Crystal & Case & Functional & Remark & Result \\
\hline
In-Zn-O in the amorphous phase (In:Zn at. ratio 2:1) & Zn atom (bonded to 4 O at 1.89 to 2.03 Å), quenched, defect-free, sample ID 7 & r2SCAN with semicore states & such values missed their lab check; a learned potential made the glass & ⁶⁷Zn quadrupole coupling C_Q (eQV_zz/h) -17.9 MHz \\
amorphous oxide with a metal composition of In:Ga:Zn = 5:1:3 & Zn atom (bonded to 5 O at 1.97 to 2.27 Å), quenched, defect-free, sample ID 6 & r2SCAN with semicore states & such values missed their lab check; a learned potential made the glass; the sign means little, as η is near 1 & ⁶⁷Zn quadrupole coupling C_Q (eQV_zz/h) 18.8 MHz \\
In-Zn-O in the amorphous phase (In:Zn at. ratio 1:2) & Zn atom (with a share of the trapped electrons; neighbours O at 1.88 and 1.95 Å; nearest metal Zn at 2.44 Å; 2.88 Å from the defect) at an O vacancy holding one H (charge -1; as H on metal; the missing O was bonded to 4 Zn; nearest metals Zn at 1.8 Å, Zn at 1.8 Å, Zn at 2.0 Å, Zn at 2.1 Å and Zn at 2.9 Å) & LAK on r2SCAN geometries & such values missed their lab check; a learned potential made the glass; it may ionize in a larger cell; metals trap two of the electrons, and in HSE06 such forms are almost never as stable as charge +1 & ⁶⁷Zn quadrupole coupling C_Q (eQV_zz/h) 47.0 MHz; electric field gradient asymmetry parameter 0.52 \\
In-Zn-O in the amorphous phase (In:Zn at. ratio 1:5) & Zn atom (bonded to 4 O; 2.35 Å from the defect) at interstitial H (charge +1; as a hydroxyl; nearest metals Zn at 2.3 Å, Zn at 2.4 Å, Zn at 2.5 Å, Zn at 2.6 Å and Zn at 3.1 Å) & LAK on r2SCAN geometries & such values missed their lab check; a learned potential made the glass & ⁶⁷Zn quadrupole coupling C_Q (eQV_zz/h) 20.4 MHz \\
amorphous oxide with a metal composition of In:Ga:Zn = 1:3:6 & Zn atom (bonded to 4 O; 3.23 Å from the defect) at interstitial H (charge -1; as H on metal; nearest metals Zn at 1.6 Å, Zn at 1.7 Å, Zn at 2.8 Å, Zn at 2.8 Å and Ga at 2.9 Å) & HSE06 on r2SCAN geometries & such values missed their lab check; a learned potential made the glass; usually not the lowest form at this charge; includes a lasting rearrangement of the glass & ⁶⁷Zn quadrupole coupling C_Q (eQV_zz/h) 33.8 MHz \\
amorphous oxide with a metal composition of In:Ga:Zn = 1:1:2 & Zn atom (bonded to 4 O at 1.96 to 2.07 Å), quenched, defect-free, sample ID 8 & r2SCAN with semicore states & such values missed their lab check; a learned potential made the glass & ⁶⁷Zn quadrupole coupling C_Q (eQV_zz/h) 11.6 MHz \\
amorphous In-Ga-Zn oxide (In:Ga:Zn = 1:3:2) & Zn atom (with a share of the trapped electrons; neighbours O at 2.03, 2.10 and 2.16 Å; nearest metal Ga at 2.45 Å; 1.16 Å from the defect) at an O vacancy (charge 0; the missing O was bonded to 1 Ga and 3 Zn; nearest metals Zn at 1.2 Å, Ga at 1.4 Å, Zn at 3.0 Å, Zn at 3.2 Å and Ga at 3.2 Å) & r²SCAN & such values missed their lab check; a learned potential made the glass; includes a lasting rearrangement of the glass & ⁶⁷Zn quadrupole coupling C_Q (eQV_zz/h) -23.4 MHz; electric field gradient asymmetry parameter 0.65 \\
In-Zn-O in the amorphous phase (In:Zn at. ratio 5:1) & Zn atom (bonded to 4 O; 3.94 Å from the defect) at an O vacancy holding two H (charge +2; as one H on metal and a hydroxyl; the missing O was bonded to 2 In and 1 Zn; nearest metals Zn at 1.9 Å, In at 2.3 Å, In at 2.5 Å, Zn at 2.7 Å and In at 3.4 Å) & LAK on r2SCAN geometries & such values missed their lab check; a learned potential made the glass; the sign means little, as η is near 1 & ⁶⁷Zn quadrupole coupling C_Q (eQV_zz/h) 23.4 MHz \\
In-Zn-O in the amorphous phase (In:Zn at. ratio 1:1) & Zn atom (bonded to 4 O; 3.23 Å from the defect) at an O vacancy holding one H (charge -1; as H on metal; the missing O was bonded to 3 In; nearest metals In at 2.1 Å, In at 2.2 Å, In at 2.3 Å, Zn at 3.1 Å and Zn at 3.2 Å) & r²SCAN & such values missed their lab check; a learned potential made the glass; it may ionize in a larger cell; metals trap two of the electrons, and in HSE06 such forms are almost never as stable as charge +1 & ⁶⁷Zn quadrupole coupling C_Q (eQV_zz/h) 18.3 MHz; electric field gradient asymmetry parameter 0.60 \\
amorphous oxide with a metal composition of In:Ga:Zn = 1:1:4 & Zn atom (bonded to 4 O at 1.94 to 2.08 Å), quenched, defect-free, sample ID 5 & r2SCAN with semicore states & such values missed their lab check; a learned potential made the glass & ⁶⁷Zn quadrupole coupling C_Q (eQV_zz/h) 38.0 MHz \\
amorphous oxide with a metal composition of In:Ga:Zn = 2:1:3 & Zn atom (bonded to 4 O at 1.90 to 2.06 Å), quenched, defect-free, sample ID 3 & r2SCAN with semicore states & such values missed their lab check; a learned potential made the glass & ⁶⁷Zn quadrupole coupling C_Q (eQV_zz/h) 39.4 MHz \\
Ga-Zn-O in the amorphous phase (Ga:Zn at. ratio 5:1) & Zn atom (bonded to 4 O; 3.44 Å from the defect) at interstitial H (charge -1; as a hydroxyl; nearest metals Ga at 2.4 Å, Ga at 2.5 Å, Ga at 2.5 Å, Ga at 2.7 Å and Ga at 2.9 Å) & r²SCAN & such values missed their lab check; a learned potential made the glass; metals trap two of the electrons; includes a lasting rearrangement of the glass & ⁶⁷Zn quadrupole coupling C_Q (eQV_zz/h) 17.3 MHz; electric field gradient asymmetry parameter 0.77 \\
Ga-Zn-O in the amorphous phase (Ga:Zn at. ratio 1:1) & Zn atom (bonded to 6 O; to 5 O without the defect; 2.80 Å from the defect) at interstitial H (charge -1; as a hydroxyl; nearest metals Zn at 2.4 Å, Zn at 2.5 Å, Ga at 2.6 Å, Ga at 2.7 Å and Zn at 2.7 Å) & LAK on r2SCAN geometries & such values missed their lab check; a learned potential made the glass; metals trap two of the electrons; includes a lasting rearrangement of the glass & ⁶⁷Zn quadrupole coupling C_Q (eQV_zz/h) -27.2 MHz \\
In-Zn-O in the amorphous phase (In:Zn at. ratio 1:3) & Zn atom (bonded to 4 O at 1.92 to 1.99 Å) (the lower in coupling of 2 such), quenched, defect-free, sample ID 6 & LAK on r2SCAN geometries & such values missed their lab check; a learned potential made the glass; the sign means little, as η is near 1 & ⁶⁷Zn quadrupole coupling C_Q (eQV_zz/h) 9.2 MHz \\
Ga-Zn-O in the amorphous phase (Ga:Zn at. ratio 1:2) & Zn atom (bonded to 4 O at 1.94 to 2.03 Å) (the lower in coupling of 2 such), quenched, defect-free, sample ID 5 & r2SCAN with semicore states & such values missed their lab check; a learned potential made the glass & ⁶⁷Zn quadrupole coupling C_Q (eQV_zz/h) 18.5 MHz \\
Ga-Zn-O in the amorphous phase (Ga:Zn at. ratio 1:5) & Zn atom (bonded to 4 O; 3.67 Å from the defect) (the lower in coupling of 2 such) at an O vacancy (charge +2; the missing O was bonded to 2 Ga and 1 Zn; nearest metals Ga at 1.9 Å, Zn at 2.2 Å, Zn at 3.3 Å, Zn at 3.5 Å and Zn at 3.5 Å) & LAK on r2SCAN geometries & such values missed their lab check; a learned potential made the glass; includes a lasting rearrangement of the glass & ⁶⁷Zn quadrupole coupling C_Q (eQV_zz/h) -20.4 MHz \\